| compound | space group | case | experiment | theory | remark | result |
|---|---|---|---|---|---|---|
| MgGa3 | P4/mmm | - | - | rSCAN | - | density of states within about 0.2 eV of the Fermi level 0.326 states/eV per atom; mean Fermi velocity 13.27 10⁵ m/s |
| Al6PAs5 | P-4m2 | at 3 GPa | - | TM | - | volume 21 Å³/atom |
| AgAuIn2S4 | I-4 | - | - | r2SCAN+SOC | - | formation energy -0.5 eV/atom |
| In2BiSbS2 | Cm | -1% [010] uniaxial strain | - | SevenNet-0+D3(BJ) (machine-learned potential) | without LO-TO splitting | highest zone-center phonon 253 cm-1 |
| GaPSe4 | P-42c | - | - | optB88-vdW | - | lowest optical phonon at the zone centre (negative if imaginary) 41.81 cm⁻¹ |
| wurtzite BeO | P63mc | - | thermal conductivity 2.5 W/(cm K) (approximate), thermal conductivity 370 W/(m K) (bromellite, in the basal plane), thermal conductivity 2.1 W/(cm K) (density 2.8 g/cm3) | DFT (PBEsol) | - | mean lattice thermal conductivity at 300 K 359.7 W/(m K); lattice thermal conductivity across the c axis at 300 K 360.4 W/(m K); lattice thermal conductivity along the c axis at 300 K 358.4 W/(m K); mean lattice thermal conductivity at 300 K with a single isotope of each element 367.0 W/(m K) |
| NiCN2 | Cmcm | - | - | HSE06 hybrid DFT | - | calculated band gap 3.4 eV |
| BeZnSe2 | Pna21 | - | - | r2SCAN+D3(BJ) | - | mean electronic relative permittivity 5.961; long-wavelength refractive index (mean over directions) 2.442 |
| ZnIn4N4S | R3m | biaxially strained by +2% in the (0001) plane | - | r2SCAN+SOC | - | volume 17 Å³/atom |
| AlAu2Cu9 | P-3m1 | - | - | EAM (force field) | - | volume 13 Å³/atom |
| W3RhAl4 | Cmmm | - | - | SCAN | - | calculated band gap 0.0 eV |
| Ca2GeSe3 | P-3m1 | - | - | OFR2 | - | formation energy -1.4 eV/atom |